Task: estimate the GGA-PBEsol result for a (101) slab of TaNb2Si2 (tantalum niobium silicide) [P4/mbm] (film thickness 12.3 Å).
Answer: work function 4.0 eV